Computed values

Eu$_{5}$Pt$_{2}$ [No. 15] / r2SCAN / Pt magnetic moment -0.10 μB
Y$_{3}$ScMg$_{4}$ [No. 123] / r2SCAN / Sc magnetic moment -0.22 μB
Mg30ZnCrO32 [P4/mmm] / r²SCAN+U / Cr magnetic moment 3.16 μB
Hf$_{2}$Mn$_{3}$Ge$_{4}$ [No. 69] / r2SCAN / Hf magnetic moment -0.24 μB / Ge magnetic moment -0.04 μB
Np$_{2}$BrF$_{6}$ [No. 12] / r2SCAN / Np magnetic moment 3.03 μB / Br magnetic moment -0.05 μB
Sc$_{4}$Ni$_{2}$Pd [No. 166] / r2SCAN / Ni magnetic moment 0.12 μB
Sc$_{4}$GaGeO [No. 63] / r2SCAN / Ge magnetic moment -0.03 μB
Tl$_{3}$Np$_{2}$VS$_{6}$ [No. 12] / r2SCAN / Np magnetic moment 3.41 μB / V magnetic moment 2.31 μB
MgMn$_{5}$Cr(PO$_{4}$)$_{6}$ [No. 1] / r²SCAN+U / Cr magnetic moment -2.38 μB
Rb3Cr2PuSe6 [C2/m] / r²SCAN+rVV10 / Cr magnetic moment 3.04 μB / Pu magnetic moment 4.79 μB
RhCs2Cl4F2 [C2/m, No. 12] / r²SCAN+rVV10 / Rh magnetic moment 0.56 μB / F magnetic moment 0.07 μB
CuFeTeO$_{6}$ [No. 102] / r²SCAN+U / Cu magnetic moment -1.01 μB / Fe magnetic moment 3.94 μB
TiTaCo [Fddd] / r2SCAN / Ti magnetic moment 0.34 μB / Ta magnetic moment -0.08 μB / Co magnetic moment -0.07 μB
BiScOsO$_{6}$ [No. 163] / r2SCAN / Os magnetic moment 0.94 μB / O magnetic moment 0.07 μB
Ba$_{4}$SbSe$_{2}$ [No. 141] / r²SCAN+rVV10 / Ba magnetic moment 0.05 μB
Li$_{2}$PaBr$_{6}$ [No. 163] / r²SCAN+rVV10 / Pa magnetic moment 0.97 μB
FeRh$_{2}$Pt [No. 119] / r2SCAN / Fe magnetic moment 3.39 μB / Pt magnetic moment 0.24 μB
CuAm$_{2}$(SO$_{4}$)$_{2}$(TeO$_{3}$)$_{2}$ [No. 2] / r²SCAN+U / Cu magnetic moment -0.72 μB / Am magnetic moment 5.47 μB
Hf5MnCo4 [P4/mmm] / r2SCAN / Mn magnetic moment -0.29 μB
CeNiSi [No. 109] / r2SCAN / Ce magnetic moment 0.53 μB / Ni magnetic moment -0.07 μB
Mg$_{2}$ZrNi [No. 99] / r2SCAN / Zr magnetic moment 0.16 μB / Ni magnetic moment 0.11 μB
Cu$_{2}$InF$_{8}$ [No. 97] / r2SCAN / Cu magnetic moment 0.40 μB
Ni$_{14}$RuGe [No. 38] / r2SCAN / Ru magnetic moment 0.76 μB
CsCuAm$_{2}$S$_{4}$ [No. 63] / r²SCAN+rVV10 / Cu magnetic moment -0.16 μB / Am magnetic moment 5.94 μB
Cs$_{2}$NaGdAt$_{6}$ [No. 225] / r²SCAN+rVV10 / Gd magnetic moment 7.01 μB
CsIn2PuCl6 [P1] / r²SCAN+rVV10 / Pu magnetic moment 4.71 μB
CrFeZn2 [P4mm] / r2SCAN / Fe magnetic moment 2.85 μB
CeYS3 [Pnma] / r2SCAN / Ce magnetic moment 0.97 μB
Cr$_{3}$S$_{4}$ [No. 227] / r2SCAN / S magnetic moment -0.13 μB
Tl$_{3}$Cr$_{2}$PuSe$_{6}$ [No. 12] / r²SCAN+rVV10 / Cr magnetic moment 3.01 μB / Pu magnetic moment 4.78 μB
ordered MnSe$_{1.5}$S$_{0.5}$ [No. 164] / r²SCAN+rVV10 / Se magnetic moment -0.16 μB / S magnetic moment -0.14 μB
CrP$_{4}$O$_{12}$ [No. 15] / r²SCAN+U / Cr magnetic moment 2.05 μB